Formula & Space group & Method & P-site bond length averaged over the 8 nearest neighbours [angstrom] \\
\hline
monoclinic In2GaP3 & C2/m & DFT-PBEsol & 2.929 \\